First-principles data

We ran PBEsol ΔSCF on r²SCAN+rVV10 geometries on a surface Mo atom (bonded to 10 Mo, and to Si of the adsorbate; level with the adsorbate-free surface's top heavy atom; one of 2 alike) beside reacted SiCl4 (split into ClSi (on Mo) and 3 × Cl (on Mo)) on clean Mo(110) (θ = 0.89 nm⁻²) (remark: its lab check passed, but had no case like this; other products may be lower) and found that its Fermi-referenced Mo 3d5/2 XPS binding energy calibrated to a single measured peak is 227.53 eV and its Mo 3d5/2 binding energy shift relative to the substrate peak is -0.36 eV.